DFT results

Crystal, Space group, Functional, d ln M/d ln V, B [GPa]
rhombohedral intermetallic Y2Ru3Al, R-3m, DFT (r2SCAN), 2.07, 141